First-principles data

Calculations on SiMe3(NHSiMe3) adsorbed on bare rutile SnO2(110) (intact molecule, surface coverage 0.78 nm^-2) with RPBE-D3//r²SCAN+rVV10 (remark: not checked against measurements; depends on the slab's thickness; at best metastable, as a reacted form is lower in r2SCAN+rVV10) yield a ΔE_ads (negative means binding) of -1.59 eV. With optB88-vdW//rev-vdW-DF2, we obtain for AlI adsorbed on the mixed aluminum/rhodium-terminated (110) face of RhAl already covered with 6.9 chlorine atoms per square nanometer (slab cell with a surface area of 1.01 nm²) (remark: the same calculation in rev-vdW-DF2 missed its lab check on clean surfaces; an adsorbed state may be short-lived) a binding energy to the surface (negative if bound) of -3.22 eV and an adsorption energy difference from the bare surface (positive if weaker) of -0.18 eV.